At the PBE level, a (110)-oriented zinc blende titanium monocarbide surface (d_slab = 14.9 Å) (remark: doubtful: it includes the strain energy of another functional's geometry) shows a surface formation energy of 1.9 J/m2. Experimentally, TiC (Fm-3m) has a mean surface energy of 1.19 J/m² (face). According to PET-OMat-S (machine-learned potential), a (100)-oriented BiSbSe3 surface (space group Pnma, no. 62) (d_slab = 5.8 Å) has a surface formation energy of 0.0 J/m2. According to r2SCAN, a (11-20)-oriented palladium(II) selenide surface (space group P63/mmc, no. 194) (d_slab = 7.6 Å) (remark: doubtful: it includes the strain energy of another functional's geometry) has a surface formation energy of 0.6 J/m2. At the SevenNet-0 (machine-learned potential) level, a (11-20)-oriented surface of aluminum bismuth oxide AlBiO3 (space group R-3, no. 148) (d_slab = 10.1 Å) shows a surface formation energy of 0.6 J/m2. According to MACE-MPA-0 (machine-learned potential), a (10-10)-oriented NiAs-type chromium antimonide surface (d_slab = 13.5 Å) has a surface formation energy of 0.9 J/m2. According to vdW-DF, a (100)-oriented surface of Ag2CuSn intermetallic (space group Pmn21, no. 31) (d_slab = 6.9 Å) (remark: doubtful: it includes the strain energy of another functional's geometry) has a surface formation energy of 0.5 J/m2. According to PBEsol, a (010)-oriented titanium monosilicide surface (space group Cmmm, no. 65) (d_slab = 8.2 Å) has a surface formation energy of 1.4 J/m2. According to PBE, a (11-20)-oriented Al2NP surface (space group R3m, no. 160) (d_slab = 6.9 Å) has a surface formation energy of 0.5 J/m2. According to r2SCAN, a (010)-oriented surface of vanadium tungsten cobalt silicide VWCo2Si2 (space group Pmc21, no. 26) (d_slab = 13.6 Å) (remark: doubtful: it includes the strain energy of another functional's geometry) has a surface formation energy of 3.1 J/m2. According to LDA (VWN), a (110)-oriented CsCl-type LuAu surface (d_slab = 9.8 Å) (remark: doubtful: it includes the strain energy of another functional's geometry) has a surface formation energy of 1.3 J/m2. According to r2SCAN, a (101)-oriented surface of lanthanum ruthenium phosphide LaRu2P2 (space group I4/mmm, no. 139) (d_slab = 3.8 Å) (remark: doubtful: it includes the strain energy of another functional's geometry) has a surface formation energy of 1.6 J/m2. At the r2SCAN level, a (11-20)-oriented surface of NiAuSn2 intermetallic (space group P-3m1, no. 164) (d_slab = 12.5 Å) (remark: doubtful: it includes the strain energy of another functional's geometry) shows a surface formation energy of 1.0 J/m2. At the r2SCAN level, a (11-20)-oriented Cd3S2Te surface (space group P-3m1, no. 164) (d_slab = 6.0 Å) (remark: doubtful: it includes the strain energy of another functional's geometry) shows a surface formation energy of 0.7 J/m2. According to PBE, a (100)-oriented surface of PtNiAl2 intermetallic (space group Pmn21, no. 31) (d_slab = 4.1 Å) has a surface formation energy of 1.6 J/m2. At the PET-MAD-S 1.6 (machine-learned potential) level, a (10-10)-oriented surface of SrCaMg4 intermetallic (space group P63mc, no. 186) (d_slab = 5.5 Å) shows a surface formation energy of 0.6 J/m2. At the PBE level, a (0001)-oriented corundum-type rhodium sesquioxide surface (d_slab = 4.7 Å) shows a surface formation energy of 1.1 J/m2. According to PBEsol, a (100)-oriented surface of platinum gallium antimonide Pt2GaSb (space group Pmn21, no. 31) (d_slab = 7.6 Å) has a surface formation energy of 1.2 J/m2. According to PBEsol, the (11-20) surface of LaYO3 (space group P3m1) (7.6 Å film) (remark: doubtful: it includes the strain energy of another functional's geometry) has a surface formation energy of 1.1 J/m2. At the PBEsol level, a (110)-oriented surface of RuFe2Ni intermetallic (space group P4/mmm, no. 123) (d_slab = 6.3 Å) (remark: doubtful: the reference from which the result counts may be unsound) shows a surface formation energy of 2.5 J/m2. At the EAM (force field) level, a (100)-oriented surface of W5Mo2 intermetallic (space group Fmmm, no. 69) (d_slab = 7.9 Å) shows a surface formation energy of 2.8 J/m2. At the PBE level, a (010)-oriented surface of cadmium manganese sulfide Cd2MnS3 (space group Imm2, no. 44) (d_slab = 18.1 Å) (remark: doubtful: it includes the strain energy of another functional's geometry) shows a surface formation energy of 0.4 J/m2. According to r2SCAN, a (100)-oriented monoclinic gallia surface (d_slab = 6.1 Å) (remark: doubtful: it includes the strain energy of another functional's geometry) has a surface formation energy of 0.7 J/m2. At the r2SCAN level, a (11-20)-oriented Zr2CN surface (space group R-3m, no. 166) (d_slab = 6.5 Å) shows a surface formation energy of 3.1 J/m2. According to CHGNet 0.3.0 (machine-learned potential), a (11-20)-oriented ilmenite-type magnesium metastannate surface (space group R-3, no. 148) (d_slab = 8.0 Å) has a surface formation energy of 1.2 J/m2. According to PBE, a (010)-oriented surface of VPtNi intermetallic (space group Imm2, no. 44) (d_slab = 3.7 Å) has a surface formation energy of 2.7 J/m2. At the r2SCAN level, a (100)-oriented Cd5S2Se2Te surface (space group I-4m2, no. 119) (d_slab = 8.6 Å) shows a surface formation energy of 0.4 J/m2. At the r2SCAN level, a (11-20)-oriented InAlPSb surface (space group R3m, no. 160) (d_slab = 8.4 Å) (remark: doubtful: it includes the strain energy of another functional's geometry) shows a surface formation energy of 0.4 J/m2. According to MACE-MPA-0 (machine-learned potential), the (10-10) surface of SiC (space group P63/mmc) (7.4 Å film) has a surface formation energy of 1.7 J/m2. Measurements on SiC (phase not stated) find a mean surface energy of 2.8 J/m² (ceramic). According to WC, a (11-20)-oriented surface of lead zinc sulfide PbZnS2 (space group R3m, no. 160) (d_slab = 7.8 Å) (remark: doubtful: it includes the strain energy of another functional's geometry) has a surface formation energy of 0.3 J/m2. At the r2SCAN level, a (010)-oriented surface of platinum palladium silicide PtPdSi2 (space group Pmc21, no. 26) (d_slab = 6.0 Å) (remark: doubtful: it includes the strain energy of another functional's geometry) shows a surface formation energy of 2.0 J/m2. At the PET-MAD-S 1.6 (machine-learned potential) level, the (11-20) surface of Ti4InC2Sb (space group P-6m2) (8.0 Å film) shows a surface formation energy of 2.1 J/m2. According to WC, a (110)-oriented L10 NiZn surface (space group P4/mmm, no. 123) (d_slab = 5.8 Å) (remark: doubtful: it includes the strain energy of another functional's geometry) has a surface formation energy of 1.9 J/m2.